ScMg2Zn3 [P4/mmm] by r²SCAN => zz component of the Sc electric-field-gradient tensor in its principal axis system 0.49 ×10²¹ V/m², Sc quadrupolar asymmetry parameter η$_Q$ 0.00, modulus of the scandium nuclear quadrupole coupling e²Qq/h 2.61 MHz, highest pure quadrupole resonance frequency of scandium 0.559 MHz, zz component of the Mg electric-field-gradient tensor in its principal axis system -0.11 ×10²¹ V/m², Mg quadrupolar asymmetry parameter η$_Q$ 0.00
orthorhombic Ag$_8$SiS$_6$ [Pmn2$_1$] by r²SCAN => zz component of the Si electric-field-gradient tensor in its principal axis system 0.67 ×10²¹ V/m², Si quadrupolar asymmetry parameter η$_Q$ 0.28
tetragonal WRuZn [P4/nmm] by r²SCAN => zz component of the W electric-field-gradient tensor in its principal axis system 1.97 ×10²¹ V/m², W quadrupolar asymmetry parameter η$_Q$ 0.00, zz component of the Ru electric-field-gradient tensor in its principal axis system -8.54 ×10²¹ V/m², Ru quadrupolar asymmetry parameter η$_Q$ 0.00, modulus of the ruthenium nuclear quadrupole coupling e²Qq/h 94.9 MHz, highest pure quadrupole resonance frequency of ruthenium 28.5 MHz
RbTlFeCl4 [P-1] by r2SCAN+U+rVV10 => zz component of the Rb electric-field-gradient tensor in its principal axis system -3.74 ×10²¹ V/m², Rb quadrupolar asymmetry parameter η$_Q$ 0.27, modulus of the rubidium nuclear quadrupole coupling e²Qq/h 12.1 MHz, highest pure quadrupole resonance frequency of rubidium 6.10 MHz, zz component of the Tl electric-field-gradient tensor in its principal axis system -2.75 ×10²¹ V/m², Tl quadrupolar asymmetry parameter η$_Q$ 0.50
triclinic MgSc$_2$VO$_6$ [P1] by r2SCAN+U => zz component of the Mg electric-field-gradient tensor in its principal axis system 0.91 ×10²¹ V/m², Mg quadrupolar asymmetry parameter η$_Q$ 0.31, modulus of the magnesium nuclear quadrupole coupling e²Qq/h 4.36 MHz, highest pure quadrupole resonance frequency of magnesium 1.28 MHz, zz component of the V electric-field-gradient tensor in its principal axis system 6.29 ×10²¹ V/m², V quadrupolar asymmetry parameter η$_Q$ 0.12
Sr2CeThN4 [P2/m] by r²SCAN => zz component of the Ce electric-field-gradient tensor in its principal axis system 15.5 ×10²¹ V/m², Ce quadrupolar asymmetry parameter η$_Q$ 0.06, zz component of the Th electric-field-gradient tensor in its principal axis system 39.1 ×10²¹ V/m², Th quadrupolar asymmetry parameter η$_Q$ 0.10, modulus of the thorium nuclear quadrupole coupling e²Qq/h 2939 MHz, highest pure quadrupole resonance frequency of thorium 880 MHz
CdIrF6 [R-3] by r²SCAN => zz component of the Cd electric-field-gradient tensor in its principal axis system -1.41 ×10²¹ V/m², Cd quadrupolar asymmetry parameter η$_Q$ 0.00, zz component of the F electric-field-gradient tensor in its principal axis system 17.4 ×10²¹ V/m², F quadrupolar asymmetry parameter η$_Q$ 0.11
CuNiMnSe4 [Imma] by r²SCAN => zz component of the Cu electric-field-gradient tensor in its principal axis system -0.48 ×10²¹ V/m², Cu quadrupolar asymmetry parameter η$_Q$ 0.77, modulus of the copper nuclear quadrupole coupling e²Qq/h 2.54 MHz, highest pure quadrupole resonance frequency of copper 1.39 MHz, zz component of the Ni electric-field-gradient tensor in its principal axis system -0.72 ×10²¹ V/m², Ni quadrupolar asymmetry parameter η$_Q$ 0.73